Formula; Symmetry; System; Theory; Remark; Result
ZnTiO3; R-3; R-3 order with 38% unlike pairs; MACE-MPA-0 (machine-learned potential); -; total energy minus that of the R-3 configuration in which 25% of pairs are unlike 28.31 meV atom⁻¹
Ta4RhFe3; P4/mmm; shear strain of +1.5% between the [100] and [001] directions; HSE06; -; calculated E_gap 0.00 eV
Zn4S3Se; Amm2; -; LDA; doubtful: the gap is so narrow that the bands may be crossed or inverted; calculated E_gap 0.10 eV
Al2InAs3; Cmc2_1; -0.75% uniaxial deformation along [001]; MACE-MPA-0 (machine-learned potential); -; "energy difference ΔE with respect to the unstrained lattice 0.511 meV atom⁻¹; uniaxial stress σ (positive in tension) -0.862 GPa"